DFT results

formula  symmetry  system  functional  result
NbPd2  I4/mmm  (110) surface plane, 9.4 Å slab  PBEsol  surface energy 1.95 J/m²
ordered YTe0.5Se0.5  P4mm  (110) surface plane, 5.8 Å slab  WC  work function 3.12 eV
Sr3Sn2O7  Cmcm  hydrogen incorporated on the oxygen sublattice (H_O) (site 1 of 4), on 1 of 28 sublattice sites  PBEsol  substitution energy 4.46 eV
CoCu5Sn6  R-3  -  HSE03  computed band gap 0.00 eV